Calculated properties

Task: estimate the HSE result for SnZn$_2$SiAs$_4$ (1 0 1) (#121) (terminated by half a layer of Sn over As, from the bulk band edges).
Answer: E$_{vac}$ − E$_{CBM}$ 4.12 eV

Q: What does r²SCAN give for ScBi$_2$YO$_6$ (11-20) (#146) (terminated by O over O and O, from the bulk band edges)?
A: The E$_{vac}$ − E$_{CBM}$ is 2.91 eV.